Simulation summary

Crystal; System; Method; Remark; Reaction energy (each species adsorbed separately) [eV]
SiH4* dissociating to SiH3* + H* on Co/Si-terminated CoSi(100) at 0.6 iPr-dad/nm²; 1.56 nm² cell, iPr-dad: 1,4-diisopropyl-1,4-diazabutadiene; optB88-vdW//rev-vdW-DF2; "not checked against measurements; an adsorbed state may be short-lived"; -0.41
reaction Al(dmap)Cl2* → Al(dmap)Cl* + Cl* on Al-terminated NiAl(100); dmap: 1-dimethylamino-2-propoxide; r2SCAN+rVV10//rev-vdW-DF2; this method puts whole depositions too far uphill; -0.11